First-principles data

r²SCAN gives monoclinic Sr₁₁CaGdBi₁₁Cu₁₂S₃₆ (space group Pm) a density of 5.49 g/cm³, an energy above competing phases of 23 meV/atom and a cohesive energy of 3.95 eV/atom.
r²SCAN gives CsAgTe (space group P213) a volume of 38.0 Å³/atom.
r²SCAN gives tetragonal Na₃TaO₄ (space group P4₁22) a net magnetic moment of 0.00 μB/atom.
r²SCAN predicts that orthorhombic BaSiSe₂S (space group Pnma) has a volume of 27.4 Å³/atom.
r²SCAN predicts that pyrochlore Sc2Si2O7 (space group Fd-3m) has a formation energy of -3.37 eV/atom.
When Cu3As (hexagonal) is measured, the density is 8 g/cm³. r²SCAN predicts that hexagonal Cu₃As (space group P6₃cm) has a density of 8.27 g/cm³, an energy above competing phases of 70 meV/atom, a cohesive energy of 3.57 eV/atom and a states at Fermi level of 0.20 per eV per atom.
the study of adsorption in HSE06+D4 (starting from r²SCAN's structures) predicts that the (0001) surface of AlZr4S8 (space group R-3m) has an adsorption energy of H by HSE06+D4 of -0.81 eV.
r²SCAN+rVV10 gives tetragonal PtTe (space group P4/nmm) a formation energy of -0.13 eV/atom.
r²SCAN+rVV10, without spin-orbit coupling, averaged at 300 K, over all directions predicts that AgBeAlTe3 (space group P21) has a mean hole mass of 0.68 mₑ.
r²SCAN predicts that an orthorhombic LiIrPd₃CdZn₂(110) slab (space group Cmme) has a surface energy of 1.51 J/m2.
r²SCAN predicts that KNaSi4O9 (space group R3) has a formation energy of -2.81 eV/atom.
r²SCAN+rVV10 gives monoclinic BaNb₃Te₃ (space group P2₁/m) a volume of 27.7 Å³/atom.
r²SCAN+rVV10 predicts that rhombohedral NaCr₂Te₄ (space group R3̄m) has a net magnetic moment of 0.00 μB/atom.
r²SCAN gives orthorhombic SmInO₃ a shear modulus of 65 GPa and a Young's modulus of 173 GPa.
r²SCAN gives a double perovskite Sr₂MgWO₆(110) slab (space group I4/m) a surface energy of 1.32 J/m2.
DD-RSH-CAM with spin-orbit coupling predicts that orthorhombic Li₃Ta₈Os₃Ir₅Sn₅Ge₃ (space group Pmm2) has a calculated excess of the least direct gap over the band gap by DD-RSH-CAM of 0.38 eV.